the reaction NH3* → NH2* + H* on Ru(10-15) precovered with 1.8 acac per nm², 1.69 nm² cell, acac: acetylacetonate by optB88-vdW//rev-vdW-DF2 (remark: the same calculation in rev-vdW-DF2 missed its lab check on clean surfaces' barriers; any barrier to entering the layer is left out) -> E_a,app (from the gas-phase reactant) -0.38 eV